First-principles data

1. SbAs2I9 (P1): r2SCAN+rVV10 volume 39 Å³ per atom
2. GeSi3C4 (P-43m): r2SCAN+rVV10 volume 11 Å³ per atom
3. CoMnScSbO$_{6}$ (R3, no. 146): r2SCAN meta-GGA shear modulus 81 GPa, Young's modulus 212 GPa
4. HfTe (I4$_{1}$md, no. 109): r2SCAN+rVV10 volume 23 Å³ per atom
5. Ni$_{18}$ZnGa$_{11}$Al$_{6}$ (P$\bar{6}$2m, no. 189): r2SCAN meta-GGA density 6.85 g/cm³, energy above competing phases 75 meV/atom, cohesive energy 4.25 eV/atom, states at Fermi level 0.36 per eV per atom
6. HfCoAuZn (I$\bar{4}$m2, no. 119): r2SCAN meta-GGA density 13.16 g/cm³, energy above competing phases 37 meV/atom, cohesive energy 4.32 eV/atom, states at Fermi level 0.31 per eV per atom
7. Th$_{3}$C$_{4}$Sb (I$\bar{4}$2m, no. 121), (001) surface plane: r2SCAN+rVV10 surface energy 0.6 J/m²
8. Ac$_{2}$CoSi (R3m, no. 160): r2SCAN+rVV10 exfoliation energy 61.9 meV/Å²
9. Ti$_{2}$Pt$_{2}$AlSb (I$\bar{4}$2d, no. 122): r2SCAN meta-GGA formation energy -1.0 eV per atom
10. Cu$_{2}$SiSe$_{3}$ (Cc, no. 9): r2SCAN meta-GGA shear modulus 32 GPa, Young's modulus 83 GPa
11. AgVWO$_{6}$ (P$\bar{1}$, no. 2), gap: HSE06, wavelength: 380, thickness: 500: r2SCAN with independent particles and HSE06's gap spread of the onset of absorption between polarisations 0.20 eV, absorption coefficient at 380 nm 6.03 per μm, limiting solar efficiency of a film 500 nm thick 6.0 %, electronic permittivity by independent particles 5.25
12. AgCd3O4 (Pm-3m): r2SCAN meta-GGA magnetic moment 0.0 μB per atom
13. Ta$_{4}$Co$_{5}$Sb$_{5}$ (I$\bar{4}$, no. 82), Fe substitutional on Co: the study of a defect (r2SCAN, along one configuration coordinate) room-temperature width of the acceptor's emission band 0.27 eV, defect's Huang-Rhys factor 8.3
14. Co3Pt (P21/m): r2SCAN meta-GGA density 12.75 g/cm³, cohesive energy 4.99 eV/atom, states at Fermi level 0.812 per eV per atom
15. nickel digermanide (NiGe$_{2}$) (Pnnm, no. 58): r2SCAN meta-GGA formation energy -0.1 eV per atom
16. Mg2TiO4 (P4122): r2SCAN meta-GGA volume 11 Å³ per atom
17. K$_{4}$Ti$_{9}$Sb$_{6}$Te$_{6}$ (R$\bar{3}$m, no. 166): r2SCAN+rVV10 volume 27 Å³ per atom
18. PbWTe$_{3}$ (P$\bar{1}$, no. 2): DFT-LDA formation energy -0.2 eV per atom
19. Ba4Ni2Ir3In (P2/m): r2SCAN meta-GGA density 7.25 g/cm³, energy above competing phases 134 meV/atom, cohesive energy 4.30 eV/atom, states at Fermi level 0.78 per eV per atom
20. Hf$_{2}$MoC$_{3}$ (C2/m, no. 12): r2SCAN meta-GGA density 11.62 g/cm³, energy above competing phases 88 meV/atom, cohesive energy 7.57 eV/atom, states at Fermi level 0.32 per eV per atom
21. Cs2BeSiTe4 (C2): r2SCAN meta-GGA magnetic moment 0.0 μB per atom
22. LaNb$_{7}$O$_{19}$ (P321, no. 150): r2SCAN meta-GGA density 5.33 g/cm³, energy above competing phases -2 meV/atom, cohesive energy 6.82 eV/atom
23. Gd$_{3}$GaO$_{6}$ (Cmc2$_{1}$, no. 36): r2SCAN+U ΔSCF, scaled to measurement estimated energy of Ce³⁺'s lowest 4f-5d absorption 3.00 eV
24. antimony triazide (Sb(N$_{3}$)$_{3}$) (P$\bar{1}$, no. 2), (001) surface plane: r2SCAN+rVV10 surface energy 0.2 J/m²